At the GGA-PBEsol level, Pt4GeSi (space group P-6m2) (at 2.5 GPa) shows a volume of 14.8 Å3/atom. According to r²SCAN, ZrTiMo2Si4 (space group No. 25) (uniaxial strain ε = -2% along [001]) (remark: doubtful) has an E_strain of 2.794 meV atom⁻¹. At the GGA-PBEsol level, Co4HfZrSi4 (space group No. 12) shows a density of states N(E) averaged over approximately EF ± 0.2 eV of 0.535 states/eV per atom. According to PET-OMAD-S (machine-learned potential), InBSb2 (space group P-4m2) (+2% biaxial strain in the (001) plane) has an E_strain of 5.330 meV atom⁻¹ and an average in-plane stress (tensile positive) of 1.514 GPa.